Task: estimate the r2SCAN meta-GGA result for Li2TlIn [Fm-3m].
Answer: logarithmic average phonon frequency ω$_{log}$ in r2SCAN 7.2 meV, r2SCAN London penetration depth λ$_L$ in the clean limit 32 nm, r2SCAN superconducting coherence length in the clean limit 338 nm, spread of SC gap Δ(k) over the FS, r2SCAN 32 %, λ$_{ep}$⟨(ħω)²⟩ with the r²SCAN functional 158 meV² and thermodynamic critical field H$_c$ at 0 K 24 mT

Task: estimate the r2SCAN meta-GGA result for SrNiSb [P$\bar{6}$m2, hexagonal].
Answer: logarithmic average phonon frequency ω$_{log}$ in r2SCAN 12.3 meV and λ$_{ep}$⟨(ħω)²⟩ with the r²SCAN functional 65 meV²

Q: What does r2SCAN meta-GGA give for CuBe [Pm-3m]?
A: The logarithmic average phonon frequency ω$_{log}$ in r2SCAN is 29.3 meV and the λ$_{ep}$⟨(ħω)²⟩ with the r²SCAN functional is 496 meV².

Task: estimate the r2SCAN meta-GGA result for TiReTc$_2$ [Fm$\bar{3}$m, cubic].
Answer: logarithmic average phonon frequency ω$_{log}$ in r2SCAN 18.2 meV, r2SCAN London penetration depth λ$_L$ in the clean limit 52 nm, r2SCAN superconducting coherence length in the clean limit 45 nm, spread of SC gap Δ(k) over the FS, r2SCAN 53 %, λ$_{ep}$⟨(ħω)²⟩ with the r²SCAN functional 335 meV² and thermodynamic critical field H$_c$ at 0 K 108 mT

Q: What does r2SCAN meta-GGA give for Nb$_4$CoZn [P4/mcc, tetragonal]?
A: The logarithmic average phonon frequency ω$_{log}$ in r2SCAN is 16.1 meV, the r2SCAN London penetration depth λ$_L$ in the clean limit is 86 nm, the r2SCAN superconducting coherence length in the clean limit is 38 nm, the spread of SC gap Δ(k) over the FS, r2SCAN is 47 % and the λ$_{ep}$⟨(ħω)²⟩ with the r²SCAN functional is 249 meV².

Q: What does r2SCAN meta-GGA give for RhBe$_3$ [P$\bar{3}$m1, trigonal]?
A: The logarithmic average phonon frequency ω$_{log}$ in r2SCAN is 24.5 meV, the clean-limit London penetration depth is 40 nm, the r2SCAN superconducting coherence length in the clean limit is 308 nm, the spread of SC gap Δ(k) over the FS, r2SCAN is 47 % and the λ$_{ep}$⟨(ħω)²⟩ with the r²SCAN functional is 781 meV².

Q: What does r2SCAN meta-GGA give for PtCuSb [F-43m]?
A: The logarithmic average phonon frequency ω$_{log}$ in r2SCAN is 3.2 meV, the r2SCAN London penetration depth λ$_L$ in the clean limit is 41 nm, the r2SCAN superconducting coherence length in the clean limit is 150 nm, the spread of SC gap Δ(k) over the FS, r2SCAN is 25 % and the λ$_{ep}$⟨(ħω)²⟩ with the r²SCAN functional is 62 meV².

Q: What does r2SCAN meta-GGA give for Ba2Nb5O9 [P4/mmm]?
A: The logarithmic average phonon frequency ω$_{log}$ in r2SCAN is 33.3 meV and the λ$_{ep}$⟨(ħω)²⟩ with the r²SCAN functional is 363 meV².

Task: estimate the r2SCAN meta-GGA result for Rb2Nb4O5F2 [I4/mmm].
Answer: logarithmic average phonon frequency ω$_{log}$ in r2SCAN 29.3 meV and λ$_{ep}$⟨(ħω)²⟩ with the r²SCAN functional 291 meV²

Q: What does r2SCAN meta-GGA give for SrAgAl [P2$_1$3, cubic]?
A: The logarithmic average phonon frequency ω$_{log}$ in r2SCAN is 9.1 meV and the electron–phonon coupling constant times mean square phonon energy is 58 meV².

Task: estimate the r2SCAN meta-GGA result for TlCu$_4$Se$_3$ [P4/mmm, tetragonal].
Answer: logarithmic average phonon frequency ω$_{log}$ in r2SCAN 8.2 meV and λ$_{ep}$⟨(ħω)²⟩ with the r²SCAN functional 38 meV²

Task: estimate the r2SCAN meta-GGA result for SrRh$_3$B$_2$ [P6/mmm, hexagonal].
Answer: logarithmic average phonon frequency ω$_{log}$ in r2SCAN 26.3 meV and λ$_{ep}$⟨(ħω)²⟩ with the r²SCAN functional 233 meV²